{"formula": "zinc blende magnesium selenide", "sg": "F-43m, No. 216", "xc": "DFT-r2SCAN", "net magnetization [μB/atom]": 0.00}
{"formula": "Zn4CoO5", "sg": "P3m1", "xc": "r²SCAN+U", "E_f [eV per atom]": -1.61}
{"formula": "CsCaZrF7", "sg": "Cmcm, No. 63", "xc": "DFT-r2SCAN", "cesium p-band centre (occupied states only) [eV]": -4.13}
{"formula": "Mn3CrTe4", "sg": "I-42m, No. 121", "xc": "r²SCAN+rVV10", "density ρ [g/cm3]": 5.40, "energy relative to competing phases [meV atom⁻¹]": 83, "cohesion energy [eV per atom]": 3.46, "density of states at the Fermi level [per eV per atom]": 0.57}
{"formula": "CaYRh4Ge4", "sg": "P4/mmm, No. 123", "xc": "PBEsol+DMFT at 600 K with a fixed double counting", "minimum of the magnetic-ion character at the VBM and at the CBM (DMFT, 0 if gapless or if the gap is set by a wide band) [%]": 0.0}
{"formula": "Zn(OH)F", "sg": "P63mc", "xc": "r²SCAN+rVV10", "net magnetization [μB/atom]": 0.00}
{"formula": "Mn2HgPo4", "sg": "Fd-3m, No. 227", "xc": "DFT-r2SCAN", "maximum local magnetic moment [μB]": 4.23, "Js [T]": 0.41, "absolute value of the spin polarization at EF [%]": 95, "energy of the lowest non-ferromagnetic order relative to the ferromagnetic state [meV per magnetic atom]": 67}
{"formula": "K2PdI6", "sg": "Fm-3m, No. 225", "xc": "r²SCAN+rVV10", "calculated energy band gap [eV]": 0.00}